Calculated properties

DFT-PBE predicts that a sheet of CuTe (+4.5% biaxial strain in its plane) has a minimum optical phonon frequency ω_min at the Γ point (imaginary modes negative) of 67.30 1/cm. PET-OMAD-S (machine-learned potential) predicts that ScH2Cl in P6/mmm has a minimum optical phonon frequency ω_min at the Γ point (imaginary modes negative) of 26.32 1/cm. DFT-PBE predicts that Ti5SiN8 in F-43m has a minimum optical phonon frequency ω_min at the Γ point (imaginary modes negative) of -226.0 1/cm. MACE-MPA-0 (machine-learned potential) gives YSbSe3 in Immm (remark: doubtful: it relaxed to a cell whose proportions differ from the given one's by over 8%) a minimum optical phonon frequency ω_min at the Γ point (imaginary modes negative) of -103.0 1/cm. DFT-r2SCAN gives Zn2Cd2SeTe3 in C2 a minimum optical phonon frequency ω_min at the Γ point (imaginary modes negative) of 44.60 1/cm. DFT-PBE predicts that bct Si in I4/mmm has a minimum optical phonon frequency ω_min at the Γ point (imaginary modes negative) of 145.6 1/cm. SevenNet-0 (machine-learned potential) predicts that BaCdMgTeO6 in F-43m has a minimum optical phonon frequency ω_min at the Γ point (imaginary modes negative) of -210.1 1/cm. revPBE gives KNbO3 in Pm-3m (on the lattice of AgNbO3) a minimum optical phonon frequency ω_min at the Γ point (imaginary modes negative) of -228.2 1/cm.